Calculated properties

1. InGaZnO4 in a low-density amorphous state at 5.24 g/cm³, Ga atom (bonded to 4 O; 3.96 Å from the defect) at interstitial H (charge -1; as H on metal; nearest metals In at 1.8 Å, In at 2.8 Å, Ga at 3.0 Å, Zn at 3.2 Å and In at 3.3 Å): r²SCAN (remark: not checked against measurements; a learned potential made the glass; usually not the lowest form at this charge; includes a lasting rearrangement of the glass; without the cell's charged background, about 0.2 eV higher per unit of positive charge; with the core hole its sign may differ) initial-state gallium 1s core-electron binding energy minus its mean value in the film without defects 0.02 eV, ΔEB(Ga 1s, initial state) with respect to the same site in the defect-free cell -0.12 eV